Compound & System & Method & Remark & Band position with Morse anharmonic correction [1/cm] \\
\hline
α-cristobalite SiO2(101) slab bearing 4.9 single silanols (≡Si-OH) per square nanometer of surface & band of the O-H stretch of hydrogen-bonded OH bonded to Si (the lower in wavenumber of 2 such; one mode per cell) at the reacting site after the step O-H* + Hf(OiPr)4 → O-Hf(OiPr)3* + iPrOH, simulation cell of 1.6 nm² & r2SCAN+rVV10 & such values missed their lab check in r2SCAN+rVV10; the product may have lower forms; rough for a hydrogen-bonded group & 2949 \\
AlN(10-10), with one NH2 on each top Al and one H on each top N & band of the symmetric N-H stretch of hydrogen-bonded NH2 bonded to Al (2 modes per cell) at the reacting site after the step N-H* + N-Hf(NH2)3* → (N)2Hf(NH2)2* + NH3 (earlier: HfCl4 binds at N-H and loses Cl as HCl, then NH3 replaces the grafted group's Cl with NH2, releasing HCl (three times)), 0.9 nm² cell & r2SCAN+rVV10 & the product may have lower forms; rough for a hydrogen-bonded group & 3270 \\